Simulation summary

* pristine β-Ga2O3(010), reaction GaCl3(py)* + pyridine(g) → GaCl3(py)2* (py = pyridine) at a top Ga atom (originally bonded to 3 O), 1.37 nm² cell: RPBE//r2SCAN+rVV10 (remark: not checked against measurements; a state may be metastable; crowded by its periodic images; the surface is metastable, as it has a lower form) ΔE_uptake of the ligand 1.08 eV
* reaction Rh(C2H4)2(acac)* → Rh(C2H4)(acac)* + C2H4* on Rh(211), acac: acetylacetonate: rev-vdW-DF2 (remark: this method missed its lab check; DFT didn't follow the whole path) E_a from the adsorbed reactant 0.34 eV, saddle-point energy with respect to the gaseous reactant -2.43 eV
* diamond cubic elemental silicon, Tc interstitial (Tc_i), in its lowest form at each charge: r2SCAN one third of the trace of the isotropic elastic dipole tensor, Tr(P)/3, in the +1 charge state with the Fermi energy at the valence-band edge (positive if the defect expands the lattice) 1.2 eV
* the second transition state in the aqueous cleavage of the In-As bond of In(OH)2(H2O)-AsH2 (a cluster model of InAs) by acetic acid, 3 further explicit waters, etchant at 1 mol/L, a path on which the metal first binds the new group; at this point: In-O forms and H transfer: B3LYP-D4/C-PCM In(central)–As(leaving) bond length 2.592 Å, imaginary frequency magnitude 918 cm-1, internuclear distance of the nascent In–O bond 2.662 Å, entering group–reaction centre–leaving group angle 94 degrees
* O on Cl's site in free-standing monolayer BiOCl: rev-vdW-DF2 charge state with the lowest formation energy at midgap E_F -1 e
* H2O* → OH* + H* step on ruthenium/silicon-terminated CsCl-type RuSi(110): RPBE//rev-vdW-DF2 (remark: not checked against measurements) surface reaction energy ΔE, each adsorbate in its own cell -0.17 eV
* HCl/hydroxylated m-ZrO2(-111), θ(HCl) = 4.5 nm⁻², bridging OH before adsorption 4.5 nm⁻², reaction HCl(g) → HCl(surface, split or whole), 1.33 nm² cell: HSE06//r2SCAN+rVV10 (remark: not checked against measurements; a rebuilt layer, which a real surface needn't reach) average reaction energy from zero to this coverage -1.38 eV, interval-averaged reaction energy (coverage from 3.0/nm² to the current coverage) -1.05 eV
* layered hexagonal (held flat) Al0.75Sc0.25N with Si on 18.8% of the cation sites and compensating vacancies on 6.25% of the cation sites, stress-free, one quasi-random Al24Sc12Si9N48 cell: LDA (remark: not checked against measurements) unit-cell dimension a 3.341 Å, c 4.195 Å
* gas-phase reaction RuCl4 + CH3OH → Ru(CH3O)Cl3 + HCl: r2SCAN-D4//ωB97X-D3(BJ) (remark: the same calculation in ωB97M-V missed its lab check on activation energies; the saddle lies below the separated products; a ground state's spin is unsure) ΔH‡ (298 K, singlet path, vs. separated reactants) 5.2 kJ mol⁻¹
* cristobalite-like germanium(IV) selenide (I-42d), O interstitial (O_i), with the pure elements as reservoirs: r2SCAN+rVV10 with HSE06 band edges (remark: a lower state may be missing; the guest may have taken a host atom's site; not checked against measurements) energy of defect formation with the Fermi level at the gap centre -0.80 eV, ground-state defect charge for E_F − E_V = E_g/2 0.00 e
* bare NiSi(010), in the setting Pnma, whose b is the shortest axis, C atom (bonded to 3 H and Ga; one of 2 alike) of intact adsorbed GaMe3, coverage 0.89 per nm²: r2SCAN ΔSCF on r2SCAN+rVV10 geometries (remark: not checked against measurements; the thin slab distorts; the surface is metastable, as it has a lower form; at best metastable, as a reacted form is lower) C 1s core-level shift (CLS) referenced to C with 3 H and one Ga as bonded neighbors in the free TMGa molecule, corrected by adding the work function of the adsorbate-free surface -1.72 eV, initial-state part of the C 1s shift (relative to C bonded to 3 H and Ga in gaseous GaMe3, after adding the adsorbate-free surface's work function) 0.40 eV, final-state (screening) part of the C 1s shift (relative to C bonded to 3 H and Ga in gaseous GaMe3, after adding the adsorbate-free surface's work function) -2.12 eV
* the aqueous conversion of [SnF(OH)3(H2O)2] (octahedral, singlet) to [SnF(OH)3(H2O)] (trigonal bipyramidal, singlet), balanced by liquid water: LC-ωPBE-D3(BJ)/SMD//B3LYP-D4 with no outer waters (remark: not checked against measurements) standard Gibbs energy change at 25 °C 8.9 kJ mol⁻¹